DFT (r2SCAN) run on N on O's site in amorphous Ga-Zn oxide (Ga:Zn = 1:5), at an O site originally bonded to Ga at 1.87 Å, Zn at 2.02 Å, Zn at 2.03 Å, Zn at 2.12 Å (remark: a learned potential made the glass; not checked against measurements, and a related check on crystals missed; a single hole may be bound too weakly; one site in one model) finished: (+/0) level's depth below the conduction band minimum = 1.26 eV, (0/-) level's depth below the conduction band minimum = 0.64 eV, (+/0) level relative to the valence band maximum = 0.04 eV, (0/-) level relative to the valence band maximum = 0.66 eV